Calculated properties

According to DFT-r2SCAN, SrPd3Cu2 [P6/mmm] has a spectral width of the indefinite-permittivity range of 0.00 eV and an interband ε2 averaged over 800–2500 nm of 23.
At the DFT-r2SCAN level, La₃NiN [Pnma, no. 62] shows a ΔHf of -0.74 eV per atom.
According to DFT-r2SCAN, B2 LiHg has a Re εr at 633 nm wavelength of -16 and an imaginary part of the dielectric constant at a wavelength of 633 nm of 16.
According to r2SCAN+rVV10, Y₂CuTe₄ [Fd3̄m, no. 227] has a bulk elastic modulus of 51 GPa.
According to r2SCAN+rVV10, SrMgN [Cmcm] has a nitrogen 2p occupation number per atom of 5.0 and a normalized first moment of the occupied N 2p projected density of states about EF of -2.94 eV.
According to DFT-r2SCAN, Pd₃Au₂Zn [Cmmm, no. 65] has an intensity reflection coefficient at 450 nm of 54 %, an intensity reflection coefficient at 550 nm of 59 %, an intensity reflection coefficient at 633 nm of 63 % and an intensity reflection coefficient at 650 nm of 63 %.
According to DFT-r2SCAN, SmNiSi₂ [Cmcm, no. 63] has a ΔHf of -0.88 eV per atom.
According to r2SCAN+rVV10, La₄GeBiN [Cmcm, no. 63] has a plasma frequency of 2.16 eV, a root mean square (RMS) electron velocity on the Fermi surface of 3.26 ×10⁵ m/s, a ρλ of 36.6 ×10⁻¹⁶ Ω m², a smallest intraband plasma frequency of 1.55 eV, a largest principal value of ωp of 2.47 eV and a resistivity–mean free path product along the best axis of 29.8 ×10⁻¹⁶ Ω m².
At the DFT-r2SCAN level, Ni6Ge2As [P-62m] shows a Re εr at 633 nm wavelength of -5.6 and an imaginary part of the dielectric constant at a wavelength of 633 nm of 23.
At the DFT-r2SCAN level, Mg₅Sn₂ [Ibam, no. 72] shows a small-sphere absorption in water over the 400–700 nm range of 9.2 μm²/μm³ and a small-sphere absorption in water over the 700–1350 nm range of 4.3 μm²/μm³.
At the r2SCAN+rVV10 level, K₂MgU₂Te₆ [C2/m, no. 12] shows a potassium 3p occupation number per atom of 6.0, a normalized first moment of the occupied K 3p projected density of states about EF of -14.31 eV, a uranium 6d occupation number per atom of 2.4, a uranium 5f occupation number per atom of 2.9, a normalized first moment of the occupied U 5f projected density of states about EF of -0.82 eV and a tellurium 5s occupation number per atom of 1.7.
At the r2SCAN+U shifted to the HSE06 gap level, Ba₃CrHf₂O₉ [C2/m, no. 12] shows a theoretical absorption edge offset above Eg of 0.57 eV, a direct optical absorption onset E_onset at 10 μm⁻¹ of 3.56 eV, an α at 589 nm (direct transitions only) of 0.00 per μm and an ideal solar cell efficiency for a 0.5 μm thick absorber with direct absorption only of 7.1 %.
According to r2SCAN+rVV10, C₂₆H₃₄N₄O₆S₂ [P1̄, no. 2] has an effective mass of electrons of 10.00 m₀.
At the DFT-r2SCAN level, ScNiSb₂ [P4/nmm, no. 129] shows an interband ε2 at 0.5 eV of 98, an interband ε2 at 0.75 eV of 52, an interband ε2 at 1 eV of 31, an interband ε2 at 1.25 eV of 25, an interband ε2 at 1.5 eV of 19 and an interband ε2 at 2 eV of 21.
At the DFT-r2SCAN level, Mg₂PdIn₂ [I4₁/amd, no. 141] shows a lightness (L*) of 89, a redness (a*) of 1, a color parameter b* of 2 and a C* (CIELAB color) of 2.
At the r2SCAN shifted to the HSE06 gap level, MgCrPaO6 [C2] shows a long-wavelength index of refraction of 2.36, an ε∞ of 5.55, a refractive index at a wavelength of 589 nm of 2.61, a birefringence Δn at long wavelengths of 0.412, a birefringence Δn at 589 nm of 0.600 and a direct optical absorption onset E_onset at 1 μm⁻¹ of 2.30 eV.
At the r2SCAN+rVV10 level, InSnSb [P3m1] shows a total DOS at the Fermi energy calculated with SOC of 0.36 per eV per atom.
At the DFT-r2SCAN level, Bi4Ti3O12 [C2/m] shows an energy offset between the first and second valence bands of 0.59 eV.
According to r2SCAN+rVV10, K₃Bi₃US₈ [R3̄m, no. 166] has a potassium 3p occupation number per atom of 6.0, an occupied K 3p band centre relative to the VBM of -14.10 eV, a bismuth 6s occupation number per atom of 2.0, an occupied Bi 6s band centre relative to the VBM of -10.53 eV, a bismuth 6p occupation number per atom of 2.1 and a uranium 6d occupation number per atom of 2.4.
According to DFT-r2SCAN, Sc₂Zr₂O₇ [C2/m, no. 12] has an energy offset between the first and second valence bands of 0.04 eV.
At the DFT-r2SCAN level, La₃Mg₉Ag₂ [Immm, no. 71] shows an electric field gradient Vzz at Ag of -5.18 ×10²¹ V/m² and an asymmetry parameter η of the Ag EFG tensor of 0.91.
At the r2SCAN+rVV10 level, BaLaAgSe₃ [Pnma, no. 62] shows a NN Ag–Se separation of 2.60 Å, a NN La–Se separation of 3.05 Å and a NN Ba–Se separation of 3.26 Å.
At the DFT-r2SCAN level, LaRh₄As₃ [P4/mmm, no. 123] shows a plasma frequency of 3.32 eV, a root mean square (RMS) electron velocity on the Fermi surface of 4.09 ×10⁵ m/s, a ρλ of 19.5 ×10⁻¹⁶ Ω m², a smallest intraband plasma frequency of 3.06 eV, a largest principal value of ωp of 3.44 eV and a resistivity–mean free path product along the best axis of 18.1 ×10⁻¹⁶ Ω m².
According to DFT-r2SCAN, AgZn₃ [Cmcm, no. 63] has a plasma frequency of 8.50 eV, a root mean square (RMS) electron velocity on the Fermi surface of 14.0 ×10⁵ m/s, a ρλ of 9.74 ×10⁻¹⁶ Ω m², a smallest intraband plasma frequency of 8.25 eV, a largest principal value of ωp of 8.72 eV and a resistivity–mean free path product along the best axis of 9.15 ×10⁻¹⁶ Ω m².
At the DFT-r2SCAN level, Y₂NiGaGe₅ [Amm2, no. 38] shows an average Bader charge of Y of 1.67 e, an average Bader charge of Ni of -0.69 e, an average Bader charge of Ga of 0.21 e and an average Bader charge of Ge of -0.57 e.
At the GW (G0W0@r2SCAN) level, CaGeN2 [I-42d] shows a theoretical E_gap of 4.33 eV.
At the DFT-r2SCAN level, Sr₆InGe₂ [Immm, no. 71] shows a g(EF) of 0.37 per eV per atom.
At the DFT-r2SCAN level, Y₅Ru₂Sb [I4/mcm, no. 140] shows a lightness (L*) of 77, a redness (a*) of 2, a color parameter b* of 3 and a C* (CIELAB color) of 3.
According to DFT-r2SCAN, ScHfCoZn [P4mm, no. 99] has an elastic shear modulus of 65.3 GPa, an E of 163 GPa, a Poisson's ratio (μ) of 0.25, a crystal density of 8.49 g/cm^3, a B of 108 GPa and a universal anisotropy of 0.20.
At the r2SCAN + SOC level, CaGeCl4 [C2] shows a spin splitting ΔEVB of 3 meV, a conduction-electron spin splitting of 7 meV and a linear spin-splitting coefficient of the conduction band of 0.08 eV Å.
According to DFT-r2SCAN, Sr₂GdRuO₆ [C2/m, no. 12] has a me* (DOS) of 1.8 m₀, a conduction-band effective DOS at 300 K of 6e+19 per cm³, an energy separation to the next conduction band of the same spin of 0.41 eV, a mh of 3.6 m₀, a valence band DOS mass of 5.6 m₀ and an effective density of states in the valence band at 300 K of 3.3e+20 per cm³.
At the DFT-r2SCAN level, LaVAs₃ [Pbcm, no. 57] shows an electric field gradient Vzz at La of -6.23 ×10²¹ V/m², an asymmetry parameter η of the La EFG tensor of 0.38, a La quadrupolar coupling magnitude of 31.0 MHz, a highest La NQR frequency of 6.55 MHz, an electric field gradient Vzz at V of -1.87 ×10²¹ V/m² and an asymmetry parameter η of the V EFG tensor of 0.01.